EV93 predicts that a (11-20) slab of trigonal Co2AuCuSn4 (P-3m1, No. 164) (10.1-Å-thick slab) has an electron work function of 3.96 eV.
r²SCAN predicts that a (10-10) slab of trigonal Ru2Ir (P-3m1, No. 164) (7.0-Å-thick slab) has an electron work function of 5.02 eV.
PBEsol gives a (110) film of LaSc2Al3 (about 12 Å thick (on the ordered crystal's own axes), with In for the outermost Al) an electron work function of 3.63 eV.
HSE06 predicts that a (001) slab of orthorhombic NiAuSn2 (Pmmn, No. 59) (9.0-Å-thick slab) has an electron work function of 4.52 eV.
r²SCAN predicts that a slab model of the (100) surface of CaAgCuSi2 (thickness ≈ 8 Å, Zn substituted for the outermost Ag) (remark: doubtful: the k-mesh, or the interpolation on it, may be too coarse) has an electron work function of 3.98 eV.
rVV10 predicts that a (100) slab of tetragonal BaMgPt2Al (I-4m2, No. 119) (4.3-Å-thick slab) has an electron work function of 2.92 eV.
HSE06 gives a (100) slab of monoclinic Ru2Si (C2/m, No. 12) (9.7-Å-thick slab) an electron work function of 4.11 eV.
r2SCAN+D3(BJ) gives the (010) surface of MgOsO4 (Cmmm) (16.2 Å film) an electron work function of 5.92 eV.
r²SCAN gives a (11-20) slab of trigonal LaAu2ZnAl2 (P-3m1, No. 164) (6.6-Å-thick slab) an electron work function of 4.05 eV.
r2SCAN+SOC predicts that a (010) slab of monoclinic LaRuSi2 (P2_1/m, No. 11) (6.1-Å-thick slab) has an electron work function of 3.71 eV.
PBEsol+SOC gives a (111) slab of cubic TbB6 (Pm-3m, No. 221) (7.1-Å-thick slab) an electron work function of 4.67 eV. Experiment gives TbB6 (Pm-3m) a work function of 3.26 eV (thermionic).
r²SCAN predicts that a slab model of the (010) surface of LaIrAl (thickness ≈ 8 Å, indices referred to the ordered cell) has an electron work function of 3.06 eV.
v2-sregTM gives a (110) slab of tetragonal Sc2Zr2Ag (I4/mmm, No. 139) (9.0-Å-thick slab) an electron work function of 3.52 eV.
PBEsol predicts that a (100) slab of tetragonal BaPd2InGe (P4/nmm, No. 129) (6.7-Å-thick slab) has an electron work function of 3.50 eV.
PBEsol predicts that a (100) slab of tetragonal LaPdAuSn2 (P4/nmm, No. 129) (6.9-Å-thick slab) has an electron work function of 4.13 eV.
PBEsol gives a (100) slab of tetragonal ZrTiZnGa (I-4m2, No. 119) (8.3-Å-thick slab) an electron work function of 3.97 eV.
PBEsol predicts that a (001) slab of monoclinic Hf2Nb2C3 (C2/m, No. 12) (10.7-Å-thick slab) has an electron work function of 3.61 eV.
HSE06 predicts that a (110) slab of tetragonal VRh8 (I4/mmm, No. 139) (11.3-Å-thick slab) has an electron work function of 4.79 eV.
vdW-DF2 gives a (0001) slab of rhombohedral La2Y3 (R-3m, No. 166) (14.5-Å-thick slab) an electron work function of 2.50 eV.
LDA predicts that a sheet of Bi2Te3-type In2Te3 (R-3m) (1 layer) has an electron work function of 5.63 eV.
r²SCAN gives a (100) slab of tetragonal CaCoMnGe2 (I-4m2, No. 119) (7.9-Å-thick slab) (remark: doubtful) an electron work function of 3.94 eV.
TASK predicts that a (001) slab of orthorhombic RuAl2 (Fddd, No. 70) (8.8-Å-thick slab) has an electron work function of 4.24 eV.
r2SCAN+D3(BJ) gives a (100) slab of tetragonal BaIrSnGe (P4/nmm, No. 129) (10.5-Å-thick slab) an electron work function of 2.81 eV.
r2SCAN+rVV10 predicts that a (001) slab of orthorhombic CrRu3 (Pmmn, No. 59) (9.2-Å-thick slab) has an electron work function of 4.74 eV.
PBEsol gives a Ta dopant on a Nb site (site 1 of 2) in a sheet of Nb2Se3 (1 out of 14) (remark: doubtful) an electron work function of 5.13 eV.
r²SCAN gives a (100) slab of orthorhombic LaBiTe (Pnma, No. 62) (12.0-Å-thick slab) an electron work function of 4.47 eV.
r²SCAN predicts that a (100) slab of tetragonal HfZrAg (P4/nmm, No. 129) (6.2-Å-thick slab) has an electron work function of 3.44 eV.
r2SCAN+rVV10 gives a (11-20) slab of rhombohedral YNi2CuGa4 (R-3m, No. 166) (8.1-Å-thick slab) an electron work function of 4.35 eV.
r2SCAN+D3(BJ)-ATM gives a (0001) slab of trigonal Pu2TaRh9 (P-3m1, No. 164) (6.8-Å-thick slab) an electron work function of 3.95 eV.
PBEsol gives a slab model of the (110) surface of Sr2Au2Bi (about 14 Å thick, orientation given in the ordered crystal's axes, with lanthanum in place of the outermost strontium) (remark: doubtful) an electron work function of 2.92 eV.
PBEsol gives the (100) surface of LaRu2SiAs (I4mm) (6.3 Å film) an electron work function of 4.05 eV.
PBEsol gives the (110) surface of Fe4Ir (I4/m) (13.7 Å film) an electron work function of 4.08 eV.